Computed values

Crystal & Space group & System & Method & Calculated smallest direct gap [eV] \\
\hline
WTiO5 & Cm & - & HSEsol & 2.851 \\
C4H5BrN2O & P-1 & at 3 GPa & HSE06+D3(BJ) & 4.651 \\